Simulation summary

LiSn2As3 in Cc by r2SCAN+rVV10 → magnetic moment 0.00 μB/atom
GaCdSm in P$\bar{6}$2m by HSE06 (remark: 4f levels left out) → calculated band gap 0.00 eV
RhAs3 in Im-3, (100) surface, slab: large by the study of adsorption in HSE06 (starting from r2SCAN's structures) (remark: on one of two sides that nearly tie) → adsorption energy of O by HSE06 0.92 eV, adsorption energy of C less that of O by HSE06 2.648 eV
Co$_3$FeGe in R$\bar{3}$m, elements: metals by r2SCAN → energy of the cheapest swap of two unlike atoms -0.01 eV
Al$_2$Pd$_5$Ce in I4/mmm by r2SCAN → shear modulus 52 GPa, Young's modulus 138 GPa
Zn$_2$HgTe$_3$ in Cc by r2SCAN+rVV10 → volume 30.2 Å³/atom
Cs2LiGaP2 in Ibam by r2SCAN+rVV10 → magnetic moment 0.00 μB/atom
Al$_{11}$La(101) slab in I4$_1$/amd by r2SCAN → surface energy 0.93 J/m2
Ga2GeS in I-42d by the study of doping limits (r2SCAN, against HSE06's band edges) → n-type doping limit below the conduction-band bottom 0.28 eV, p-type doping limit above the valence-band top 0.21 eV, higher doping limit 0.28 eV
Zn$_{15}$Au$_2$Tb$_2$ in R$\bar{3}$m by r2SCAN (remark: 4f moments left out) → magnetic moment 0.00 μB/atom
Ni2TbGe2 (116) surface in I4/mmm, no. 139, no spin by r2SCAN → work function 4.06 eV
RhSn in P213 by r2SCAN → density 10.73 g/cm³, energy above competing phases 26 meV/atom, cohesive energy 4.77 eV/atom, states at Fermi level 0.22 per eV per atom
AlZr$_2$C MAX phase(0001) slab by LDA → surface energy 1.88 J/m2
Hf$_2$Ba$_3$O$_7$(001) slab in I4/mmm by r2SCAN (remark: with the H2O split) → adsorption energy of H2O on a metal or metalloid ion -1.36 eV, adsorption energy of H2O on a metal or metalloid ion less that of NH3 -0.76 eV
Rh$_7$Nb in Fm$\bar{3}$m by r2SCAN → bulk modulus 275 GPa
Li3CrV2O6 in C2/m by r2SCAN+U+rVV10 → bulk modulus 136 GPa
Mo$_7$RuSc$_{16}$O$_{48}$ in Fmmm by r2SCAN (remark: the magnetic order is undecided) → magnetic moment 0.03 μB/atom
La$_4$SrBaO$_8$ in Pmc2$_1$ by r2SCAN → electronic permittivity by r2SCAN 4.19
Si2(CN2)N2 in C2 by r2SCAN+rVV10 → volume 12.7 Å³/atom
AlLa$_3$Te$_6$ in Cmc2$_1$ by r2SCAN+rVV10 → magnetic moment 0.00 μB/atom
Cd$_3$HgS$_4$ in I$\bar{4}$2m by DD-r2SCANH with spin-orbit coupling → calculated band gap 2.00 eV
InSc$_3$S(001) slab in Pnma by r2SCAN+rVV10 → work function 2.83 eV
In$_2$GeSe in I$\bar{4}$2d, start: r²SCAN by G₀W₀@r2SCAN → least direct gap by G0W0 from r2SCAN 0.40 eV, excess of the least direct gap over the band gap by G0W0 from r2SCAN 0.00 eV
BiAlB$_2$O$_6$ in C2 by HSE06 → calculated least direct gap 6.03 eV, calculated band gap with spin-orbit coupling 5.18 eV
Ti$_3$Cd$_2$O$_8$(100) slab in C2/m by r2SCAN → surface energy 0.87 J/m2
AsSe2 in C2 by r2SCAN+D4 → formation energy -0.10 eV/atom
K3TaTe2Se2 in Pnma by r2SCAN+rVV10 → formation energy -1.14 eV/atom
In15RhSe16S8 in P1 by HSE06 → calculated band gap 1.77 eV
Au$_7$LaBa$_4$F$_{32}$ in P1 by HSE06 → calculated least direct gap 4.35 eV, calculated band gap with spin-orbit coupling 4.15 eV
RhCo$_5$Ca$_{24}$O$_{36}$ in P$\bar{3}$ by r2SCAN+U → bulk modulus 124 GPa
Zr$_2$Hf$_3$N$_4$ in C2/m by the RPA on formation and cohesion (on r2SCAN's orbitals) (remark: from hcp Zr) → formation energy by the RPA -1.63 eV per atom
HgHf$_3$C in Cmcm by r2SCAN → formation energy -0.60 eV/atom